Calculated properties

Y4AsBiSb2 (space group Cmmm, No. 65), -3.6% biaxial strain in the (001) plane by r²SCAN => longest distance from Bi to its first shell of neighbours 3.136 Å, strain normal to the (001) plane 2.577 %
LaBiAl2O6 (space group Imm2), +3% uniaxial strain along [100] by HSE06 => longest distance from Bi to its first shell of neighbours 3.069 Å, mean transverse strain -0.500 %
BiSbSeTe2 (space group P2/m, No. 10), +1.5% uniaxial strain along [010] by r²SCAN+D3(BJ) => longest distance from Bi to its first shell of neighbours 3.067 Å, mean transverse strain -0.483 %